[binary-encounter-Bethe (BEB) theory on G0W0 levels//ωB97X-D3(BJ)] gaseous Pd(O2CH)2, name: bis(formato)palladium (remark: not checked against measurements): 100 eV total electron ionisation (EI) cross-section = 15.8 Å², 200 eV total electron ionisation (EI) cross-section = 13.6 Å², 500 eV total electron ionisation (EI) cross-section = 8.54 Å², 1000 eV total electron ionisation (EI) cross-section = 5.33 Å²
[binary-encounter-Bethe (BEB) theory on G0W0 levels//ωB97X-D3(BJ)] gaseous GaMe(OMe)2, name: dimethoxo(methyl)gallium (remark: not checked against measurements): 100 eV total electron ionisation (EI) cross-section = 15.7 Å², 200 eV total electron ionisation (EI) cross-section = 13.0 Å², 500 eV total electron ionisation (EI) cross-section = 8.07 Å², 1000 eV total electron ionisation (EI) cross-section = 5.04 Å²
[binary-encounter-Bethe (BEB) theory on G0W0 levels//ωB97X-D3(BJ)] gaseous NbCl4(OSiMe3), name: tetrachloro(trimethylsiloxo)niobium (remark: not checked against measurements): 100 eV total electron ionisation (EI) cross-section = 31.1 Å², 200 eV total electron ionisation (EI) cross-section = 24.2 Å², 500 eV total electron ionisation (EI) cross-section = 14.0 Å², 1000 eV total electron ionisation (EI) cross-section = 8.44 Å²
[binary-encounter-Bethe (BEB) theory on G0W0 levels//ωB97X-D3(BJ)] gaseous TiCl3(dmae), name: trichloro(2-dimethylaminoethoxo)titanium (remark: not checked against measurements): 100 eV total electron ionisation (EI) cross-section = 28.2 Å², 200 eV total electron ionisation (EI) cross-section = 22.4 Å², 500 eV total electron ionisation (EI) cross-section = 13.2 Å², 1000 eV total electron ionisation (EI) cross-section = 7.97 Å²
[binary-encounter-Bethe (BEB) theory on G0W0 levels//ωB97X-D3(BJ)] gaseous RuO2(OH), name: hydroxodioxoruthenium (remark: not checked against measurements): 100 eV total electron ionisation (EI) cross-section = 9.94 Å², 200 eV total electron ionisation (EI) cross-section = 8.57 Å², 500 eV total electron ionisation (EI) cross-section = 5.40 Å², 1000 eV total electron ionisation (EI) cross-section = 3.37 Å²
[binary-encounter-Bethe (BEB) theory on G0W0 levels//ωB97X-D3(BJ)] gaseous BMe3(OH2), name: aquatrimethylboron (remark: not checked against measurements): 100 eV total electron ionisation (EI) cross-section = 14.4 Å², 200 eV total electron ionisation (EI) cross-section = 11.3 Å², 500 eV total electron ionisation (EI) cross-section = 6.61 Å², 1000 eV total electron ionisation (EI) cross-section = 4.00 Å²
[binary-encounter-Bethe (BEB) theory on G0W0 levels//ωB97X-D3(BJ)] gaseous InBr3(NCMe), name: (acetonitrile)tribromoindium (remark: not checked against measurements): 100 eV total electron ionisation (EI) cross-section = 22.3 Å², 200 eV total electron ionisation (EI) cross-section = 17.3 Å², 500 eV total electron ionisation (EI) cross-section = 10.1 Å², 1000 eV total electron ionisation (EI) cross-section = 6.11 Å²